Calculated properties

A Ga atom (bonded to 6 O; to 5 O without the defect; 3.87 Å from the defect) at an O vacancy holding two H (charge +2; as one H on metal and a hydroxyl; the missing O was bonded to 3 Ga; nearest metals Ga at 1.8 Å, Ga at 1.9 Å, Ga at 2.2 Å, Ga at 2.8 Å and Ga at 2.9 Å) in amorphous Ga2O3 was studied in HSE06 on r²SCAN geometries (remark: such values missed their lab check; a learned potential made the glass), where its quadrupole coupling C_Q of ⁷¹Ga equals 23.9 MHz.

A Ga atom (neighbours O at 1.81, 1.82, 1.82 and 1.92 Å; nearest metal Zn at 2.89 Å; 2.36 Å from the defect) at interstitial H (charge +1; as a hydroxyl; nearest metals Ga at 2.4 Å, Zn at 2.6 Å, Ga at 2.6 Å, In at 2.7 Å and In at 2.7 Å) in amorphous InGaZnO4 (cooled at 270 K/ps) was studied in DFT-r2SCAN (remark: such values missed their lab check; a learned potential made the glass), where its quadrupole coupling C_Q of ⁷¹Ga equals 25.6 MHz and its field-gradient asymmetry η equals 0.48.

A Ga atom (bonded to 5 O and 1 H; to 5 O without the defect; 2.08 Å from the defect) at interstitial H (charge -1; as H on metal; nearest metals Ga at 1.5 Å, Ga at 2.1 Å, In at 2.8 Å, Ga at 2.8 Å and In at 2.9 Å) in amorphous indium-gallium oxide (1:2 In:Ga) was studied in HSE06 on r²SCAN geometries (remark: such values missed their lab check; a learned potential made the glass; usually not the lowest form at this charge), where its quadrupole coupling C_Q of ⁷¹Ga equals 20.4 MHz.

Within LAK on r²SCAN geometries, a Ga atom (neighbours O at 1.81, 1.84 and 1.92 Å; H at 1.57 Å; nearest metal Zn at 2.94 Å; 1.57 Å from the defect) at an O vacancy holding one H (charge -1; as H on metal; the missing O was bonded to 2 Ga and 1 Zn; nearest metals Ga at 1.4 Å, Zn at 1.5 Å, Ga at 2.1 Å, Zn at 3.1 Å and Ga at 3.3 Å) in amorphous Ga-Zn oxide (Ga:Zn = 2:1) (remark: such values missed their lab check; a learned potential made the glass; metals trap two of the electrons, and in HSE06 such forms are almost never as stable as charge +1) is found to have a quadrupole coupling C_Q of ⁷¹Ga of -22.7 MHz and a field-gradient asymmetry η of 0.69.

Within LAK on r²SCAN geometries, a Ga atom (bonded to 4 O; 3.81 Å from the defect) at an O vacancy holding two H (charge +2; as one H on metal and a hydroxyl; the missing O was bonded to 2 In, 1 Ga and 1 Zn; nearest metals Zn at 2.0 Å, Ga at 2.1 Å, In at 2.5 Å, In at 2.9 Å and Ga at 3.2 Å) in amorphous indium gallium zinc oxide with an atomic ratio of In:Ga:Zn = 1:2:1 (remark: such values missed their lab check; a learned potential made the glass) is found to have a quadrupole coupling C_Q of ⁷¹Ga of 15.1 MHz.

A Ga atom (bonded to 4 O at 1.81 to 1.91 Å) in amorphous indium gallium zinc oxide with an atomic ratio of In:Ga:Zn = 1:3:2 (no defects, quench #3) was studied in HSE06 on r²SCAN geometries (remark: such values missed their lab check; a learned potential made the glass), where its quadrupole coupling C_Q of ⁷¹Ga equals 18.5 MHz.

Within DFT-r2SCAN, a Ga atom (bonded to 4 O; 3.61 Å from the defect) at interstitial H (charge -1; as H on metal; nearest metals In at 1.7 Å, In at 3.1 Å, In at 3.3 Å, Ga at 3.6 Å and Zn at 3.7 Å) in amorphous indium gallium zinc oxide with an atomic ratio of In:Ga:Zn = 3:1:2 (remark: such values missed their lab check; a learned potential made the glass; usually not the lowest form at this charge) is found to have a quadrupole coupling C_Q of ⁷¹Ga of -10.4 MHz and a field-gradient asymmetry η of 0.50.

Within LAK on r²SCAN geometries, a Ga atom (bonded to 5 O; 3.87 Å from the defect) at an O vacancy holding one H (charge -1; as H on metal; the missing O was bonded to 3 In and 1 Ga; nearest metals In at 1.6 Å, In at 1.7 Å, In at 2.5 Å, In at 3.3 Å and In at 3.4 Å) in amorphous indium gallium zinc oxide with an atomic ratio of In:Ga:Zn = 4:1:1 (remark: such values missed their lab check; a learned potential made the glass; it may ionize in a larger cell; metals trap two of the electrons, and in HSE06 such forms are almost never as stable as charge +1) is found to have a quadrupole coupling C_Q of ⁷¹Ga of 14.5 MHz.

Within HSE06 on r²SCAN geometries, a Ga atom (bonded to 4 O; 3.57 Å from the defect) at an O vacancy (charge +2; the missing O was bonded to 2 In and 1 Ga; nearest metals In at 2.1 Å, In at 2.7 Å, Ga at 3.0 Å, Ga at 3.1 Å and Ga at 3.2 Å) in amorphous indium-gallium oxide (1:1 In:Ga) (remark: such values missed their lab check; a learned potential made the glass; includes a lasting rearrangement of the glass) is found to have a quadrupole coupling C_Q of ⁷¹Ga of -17.3 MHz.

A Ga atom (bonded to 5 O; to 4 O without the defect; 3.20 Å from the defect) at an O vacancy (charge 0; the missing O was bonded to 1 Ga and 3 Zn; nearest metals Zn at 1.5 Å, Zn at 1.6 Å, Zn at 1.9 Å, Ga at 2.6 Å and Zn at 3.1 Å) in amorphous indium gallium zinc oxide with an atomic ratio of In:Ga:Zn = 1:3:6 was studied in DFT-r2SCAN (remark: such values missed their lab check; a learned potential made the glass; includes a lasting rearrangement of the glass), where its quadrupole coupling C_Q of ⁷¹Ga equals -11.8 MHz and its field-gradient asymmetry η equals 0.56.

Within r²SCAN with semicore states, a Ga atom (bonded to 5 O at 1.88 to 2.03 Å) in amorphous indium gallium zinc oxide with an atomic ratio of In:Ga:Zn = 1:4:1 (no defects, quench #1) (remark: such values missed their lab check; a learned potential made the glass) is found to have a quadrupole coupling C_Q of ⁷¹Ga of -14.5 MHz.